Simulation summary

| Compound | Space group | experiment | Method | Remark | Result |
|---|---|---|---|---|---|
| PtGeS | P2_13, No. 198 | - | DFT (r2SCAN) | - | magnitude of CQ(S) 0.452 MHz; frequency of the uppermost S NQR line 0.226 MHz |
| Ca2RhIn8 | P4/mmm, No. 123 | - | DFT (r2SCAN) | - | L* 90; a* (CIELAB colour) -3; b* value 3; colour coordinate C* (CIELAB) 4 |
| IrPd3Zn4 | P4/mmm, No. 123 | - | DFT (r2SCAN) | - | bulk modulus 176 GPa |
| Na(NH3)2Br | C2/c, No. 15 | - | r²SCAN+rVV10 | - | magnitude of CQ(N) 3.74 MHz; frequency of the uppermost N NQR line 2.85 MHz; Vzz at the Br nucleus 1.16 ×10²¹ V/m²; asymmetry parameter of the electric field gradient at Br 0.36; magnitude of CQ(Br) 8.69 MHz; frequency of the uppermost Br NQR line 4.44 MHz |
| Pb3EuI8 | R-3m, No. 166 | - | r²SCAN+rVV10 | - | Vzz at the Eu nucleus 0.49 ×10²¹ V/m²; asymmetry parameter of the electric field gradient at Eu 0.00; magnitude of CQ(Eu) 10.8 MHz; frequency of the uppermost Eu NQR line 3.23 MHz |
| Mo2GeB | P63/mmc | - | DFT (r2SCAN) | - | spectral position of the reflectivity minimum 510 nm; dip reflectivity R_dip 41 % |
| BaPt4Al6 | P-6m2, No. 187 | - | DFT (r2SCAN) | metallic, and in good metals electrons carry most of the heat | ratio of bulk modulus to shear modulus 2.35; P-wave velocity VP 4.75 km/s; transverse sound velocity 2.48 km/s; average speed of sound 2.77 km/s; Debye temp. 317 K; minimum lattice thermal conductivity 0.80 W m-1 K-1 |
| VNi6Zn5 | Cmmm, No. 65 | - | DFT (r2SCAN) | - | mean Bader basin volume V_Bader of V 9.5 Å³; mean Bader basin volume V_Bader of Ni 12.3 Å³; mean Bader basin volume V_Bader of Zn 11.3 Å³ |
| ZrI4 | C2/c, No. 15 | - | r²SCAN+rVV10 | - | NN Zr–I separation 2.71 angstrom |
| tetragonal AgInS2 | - | band gap = 1.9 eV (chalcopyrite, direct, at unspecified low temperature, electroreflectance), band gap = 1.9 eV (chalcopyrite, 298 K, low-temperature form) | hybrid DFT (HSE06) | - | calculated Eg^dir 1.47 eV; calculated Eg (with SOC) 1.46 eV |
| Mg5Pd6Pt | Immm, No. 71 | - | DFT (r2SCAN) | - | elastic tensor component C44 69.5 GPa; elastic tensor component C55 62.3 GPa; elastic tensor component C66 70.1 GPa |
| Pb2Nb2O3(SeO3)4 | C2/c, No. 15 | Pb2Nb2O3(SeO3)4 (monoclinic): band gap = 3.15 eV | hybrid DFT (HSE06) | - | calculated electronic band gap 3.86 eV |
| LaYZn2In2 | P-3m1, No. 164 | - | DFT (r2SCAN) | metallic, and in good metals electrons carry most of the heat | ratio of bulk modulus to shear modulus 1.42; P-wave velocity VP 4.33 km/s; transverse sound velocity 2.61 km/s; average speed of sound 2.89 km/s; Debye temp. 297 K; minimum lattice thermal conductivity 0.63 W m-1 K-1 |
| Hf3FeN | Cmcm, No. 63 | - | DFT (r2SCAN) | - | free-carrier plasma frequency 2.14 eV; rms band velocity at the Fermi level 2.20 ×10⁵ m/s; bulk resistivity × electron mean free path 25.8 ×10⁻¹⁶ Ω m²; min. plasma freq. 1.44 eV; max. plasma freq. 2.97 eV; ρ × λ (best axis) 14.2 ×10⁻¹⁶ Ω m² |
| K3La2YO6 | C2/m | - | DFT (r2SCAN) | - | enthalpy of formation -2.91 eV/atom |
| Cs2MnSnS4 | Fddd | - | r²SCAN+rVV10 | - | magnitude of CQ(Mn) 10.2 MHz; frequency of the uppermost Mn NQR line 3.07 MHz; Vzz at the Sn nucleus -2.72 ×10²¹ V/m²; asymmetry parameter of the electric field gradient at Sn 0.59; Vzz at the S nucleus 12.5 ×10²¹ V/m²; asymmetry parameter of the electric field gradient at S 0.40 |
| Zr6MnIr5 | Cmmm, No. 65 | - | DFT (r2SCAN) | - | mean Bader basin volume V_Bader of Zr 13.1 Å³; mean Bader basin volume V_Bader of Mn 16.0 Å³; mean Bader basin volume V_Bader of Ir 23.8 Å³ |
| Pd2PtIn | Pmmn, No. 59 | - | DFT (r2SCAN) | - | ρλ along the worst axis 14.7 ×10⁻¹⁶ Ω m² |
| NaHgScCl6 | P-31c, No. 163 | - | r²SCAN+rVV10 | - | NN Sc–Cl separation 2.50 angstrom; NN Hg–Cl separation 2.67 angstrom; NN Na–Cl separation 2.79 angstrom |
| La3Ir2Sn7 | Cmmm, No. 65 | - | DFT (r2SCAN) | - | D(EF) 0.48 per eV per atom |
| MgCu2Zn2 | R-3m, No. 166 | - | DFT (r2SCAN) | - | enthalpy of formation -0.10 eV/atom |
| Ba2Mg6In | C2/m, No. 12 | - | DFT (r2SCAN) | - | number of electrons in occupied 5p states per Ba atom 6.0; band center ε_5p − EF of occupied Ba states -14.10 eV; number of electrons in occupied 5s states per In atom 1.7; band center ε_5s − EF of occupied In states -5.26 eV; number of electrons in occupied 5p states per In atom 3.7; band center ε_5p − EF of occupied In states -1.44 eV |
| RbK2AsCl6 | R3, No. 146 | - | r²SCAN+rVV10 | - | magnitude of CQ(As) 2.47 MHz; frequency of the uppermost As NQR line 1.23 MHz |
| Sc3P2S | P-3m1, No. 164 | - | DFT (r2SCAN) | - | enthalpy of formation -1.89 eV/atom |
| Rb3Tl3PuBr8 | R-3m, No. 166 | - | r²SCAN+rVV10 | - | in-plane electron effective mass m*ab 0.51 m₀; electron effective mass along c 1.1 m₀ |
| In2TaBr8 | P-1, No. 2 | - | r²SCAN+rVV10 | - | hole DOS mass mdh 4.3 m₀; effective density of states in the valence band at 300 K 2.2e+20 cm^-3; spacing between the uppermost valence band and the next one of like spin 1.29 eV |
| cubic LaTiO3 | Pm-3m, No. 221 | - | r²SCAN+U | - | B 189 GPa |
| La4O4Se3 | Amm2 | - | DFT (r2SCAN) | - | elastic tensor component C11 146 GPa; elastic tensor component C12 46.3 GPa; elastic tensor component C13 46.8 GPa; elastic tensor component C22 170 GPa; elastic tensor component C23 60.3 GPa; elastic tensor component C33 117 GPa |
| SrPdPt2Si2 | P-3m1, No. 164 | - | DFT (r2SCAN) | - | imaginary part of the dielectric constant due to interband transitions at 0.5 eV 35; imaginary part of the dielectric constant due to interband transitions at 0.75 eV 43; imaginary part of the dielectric constant due to interband transitions at 1 eV 18; imaginary part of the dielectric constant due to interband transitions at 1.25 eV 14; imaginary part of the dielectric constant due to interband transitions at 1.5 eV 11; imaginary part of the dielectric constant due to interband transitions at 2 eV 9.3 |
| Ba2Ag2Au3 | Cmcm, No. 63 | - | DFT (r2SCAN) | - | mean atomic volume 26.6 Å3/atom |
| CuAu2Al2 | Pmmn, No. 59 | - | DFT (r2SCAN) | - | mean Bader basin volume V_Bader of Cu 13.2 Å³; mean Bader basin volume V_Bader of Au 27.5 Å³; mean Bader basin volume V_Bader of Al 7.7 Å³ |
| Ce4Pu3O12 | P-1, No. 2 | - | hybrid DFT (HSE06) | - | max abs(m) in Pu atomic spheres 3.65 μB; max abs(m) in Ce atomic spheres 0.90 μB |